DFT results

| Compound | Space group | Case | Functional | Remark | Result |
|---|---|---|---|---|---|
| In₃Ga₂Al₂As₇ | R3m | +1% biaxial strain parallel to (0001) | PBEsol | - | a-axis lattice constant 4.178 Å; c lattice constant 70.66 Å; calculated density 4.954 g/cm^3; average nearest-neighbor distance ⟨dNN⟩ 2.505 Å; min. Ga–1NN distance 2.450 Å; distance from gallium to the furthest atom in its first coordination sphere 2.527 Å |
| GaAlP₂ | P4̄m2 | - | PBEsol | - | V/N 20 A^3/atom |
| Na₂CuF₄ | P2₁/c | -0.75% biaxial strain parallel to (100) | PBEsol | doubtful | hole effective mass (harmonic mean over directions) 6.748 m_e |
| NaBiF₂Br₂ | P4mm | -1% biaxial strain parallel to (001) | PBE | - | a-axis lattice constant 4.061 Å; c lattice constant 7.308 Å; calculated density 5.922 g/cm^3; average nearest-neighbor distance ⟨dNN⟩ 2.663 Å; min. Na–1NN distance 2.555 Å; distance from sodium to the furthest atom in its first coordination sphere 2.555 Å |